DFT results

Within r²SCAN, tetragonal ordered Mg0.5Zn0.5S in P-4m2 is found to have a modulus of elasticity in shear of 27 GPa and an E of 70 GPa. Ga9Sb7Se9 in P3 was studied in HSE, where its calculated smallest direct gap equals 1.26 eV and its calculated SOC-corrected band gap equals 1.12 eV. Within r²SCAN, Ni24Ru3OsZn4 in Pm-3m is found to have a ρ_calc of 9.94 g/cm3, an energy above the convex hull of competing phases of 50 meV per atom, an energy of cohesion of 4.53 eV atom⁻¹ and a Fermi-level density of states of 0.83 per eV per atom. Within r²SCAN, triclinic Sc3Ga4TiO12 in P-1 is found to have a formation energy of -2.87 eV atom⁻¹. CsHf2V3O12 in P213 was studied in r²SCAN, where its modulus of elasticity in shear equals 40 GPa and its E equals 100 GPa. ThAgAsO in Cmme was studied in HSE, where its calculated smallest direct gap equals 0.97 eV and its calculated SOC-corrected band gap equals 0.65 eV. Within r²SCAN, cubic Bi3Ga5O12 in Ia-3d is found to have a ρ_calc of 7.88 g/cm3, an energy above the convex hull of competing phases of 25 meV per atom and an energy of cohesion of 4.54 eV atom⁻¹. Within LDA, orthorhombic YPt3Cu6Au3 in Imm2 is found to have a magnetic moment of 0.00 μB/atom. Within r2SCAN+rVV10, LiYGeSe4 in Pnma is found to have a ρ_calc of 4.48 g/cm3, an energy above the convex hull of competing phases of 43 meV per atom and an energy of cohesion of 4.18 eV atom⁻¹. monoclinic vanadium dioxide fluoride in C2/m was studied in r2SCAN+rVV10, where its formation energy equals -2.64 eV atom⁻¹. Within GGA-PBEsol, tetragonal BaZn2Ga2N4 in P42/m is found to have an average volume per atom of 12.9 Å³/atom. Within HSEsol, SrCu15ZnGa15Te32 in P1 is found to have a magnetic moment of 0.00 μB/atom. Within HSE, triclinic Be9(SeO5)(SeO4)8 in P1 is found to have an average volume per atom of 13.4 Å³/atom. Within r²SCAN, Y3BiO7 in Pnma is found to have a formation energy of -2.95 eV atom⁻¹. YNiO3 in P21/c was studied in r2SCAN+U, where its formation energy equals -2.51 eV atom⁻¹. Within r²SCAN, orthorhombic ScNiGe3 in Cmmm is found to have a formation energy of -0.47 eV atom⁻¹. Within r2SCAN+D4, tetragonal ordered Hf1.5Ti0.5Po(001) surface in P4mm is found to have a surface energy of 0.15 J/m2. tetragonal Mn2Ni3Sn2 in P-4m2 was studied in r²SCAN, where its calculated bandgap equals 0.00 eV. Within r²SCAN, GeSi3C4 in P63mc is found to have a r2SCAN electronic dielectric constant of 6.85. A hydrogen interstitial (H_i) in cubic Ba6Mg19Al4 in F-43m was studied in r²SCAN, where its binding energy of a single interstitial H atom equals 1.01 eV, its effective volume of one added hydrogen atom equals -8.7 Å³ and its ΔM_tot of the cell on adding one H atom equals -0.95 Bohr magnetons. orthorhombic CuAl2O3(OH) in Pmn21 was studied in r2SCAN+D4, where its ρ_calc equals 4.32 g/cm3 and its energy above the convex hull of competing phases equals 17 meV per atom. SrSO4 in P21/c was studied in HSE, where its high-frequency dielectric constant ε_∞ equals 2.58, its wavenumber of the lowest optical phonon at the Γ point equals 50 cm-1 and its highest zone-centre vibrational frequency including the LO shift equals 1278 cm-1. Within a learned potential, on a structure that the potential relaxed and DFT didn't, cubic CuTi2O4 in Fd-3m is found to have a MLIP-relaxed volume (no DFT relaxation) of 10.77 Å³/atom, a MLFF formation energy E_form of the MLFF-optimised structure without DFT re-optimisation of -2.601 eV atom⁻¹ and a MLIP energy above competing phases (MLIP-relaxed structure, no DFT relaxation) of 198 meV per atom. The (311) surface of Li4Ta3Mo4Re3N16 in Amm2 was studied in GGA-PBEsol (remark: may be polar), where its surface energy equals 2.31 J/m2.